According to HSE06-D3(BJ)//r²SCAN+rVV10, the reaction Ge-O-H* + GaMe3 → Ge-O-GaMe2* + CH4 (next cycle's ligand exchange; following O-H* + GeCl4 → O-GeCl3* + HCl and then O-GeCl3* + H2O → O-GeCl2(OH)* + HCl and then O-GeCl2(OH)* + H2O → O-GeCl(OH)2* + HCl and then O-GeCl(OH)2* + H2O → O-Ge(OH)3* + HCl; the grafted Ge is bonded to one O of the surface) on α-cristobalite SiO2(101) with a single-silanol density of 4.9 nm⁻² (1.63 nm² supercell) has a lowest unoccupied orbital energy of the slab on the vacuum scale after the step, once any gaseous product has left of -1.42 eV.

According to HSE06-D3(BJ)//r²SCAN+rVV10, the reaction N-Zr(NMe2)3* + N2H4 → N-Zr(NMe2)2(NHNH2)* + HNMe2 (co-reactant's ligand exchange; following N-H* + Zr(NMe2)4 → N-Zr(NMe2)3* + HNMe2; the grafted Zr is bonded to one NH and one NH2 of the surface) on β-Si3N4(0001) with 6.0 NH2 and 6.0 NH per nm² (1.50 nm² cell) has a lowest unoccupied orbital energy of the slab on the vacuum scale after the step, once any gaseous product has left of -1.05 eV.